DFT results

## triclinic Ni4ScSb3O12(1-12) [P1]
r²SCAN+U+rVV10 results
specific surface energy: 1.35 J/m^2

## tetragonal MgGa2SiAs4(102) [I-42m]
RPBE results
H adsorption energy (RPBE): 0.03 eV
ΔE_OH* (RPBE): -0.52 eV
RPBE-calculated ΔE_ads(H) − ΔE_ads(OH): 0.55 eV